Computed values

Compound  Space group  System  Theory  Remark  Electron capture barrier E_b (classical, CCD, initial charge state q = -1) [eV]  E_b (Marcus), electron capture, q = -1 [eV]
monoclinic HfO2  P21/c  missing hafnium atom, net magnetization 1 μB (q = -1), 0 μB (q = -2), metastable geometry for q = -1  DFT-HSE06  one charge is never the lowest (negative U); such barriers missed their lab check, and real ones can be far lower  1.00  0.71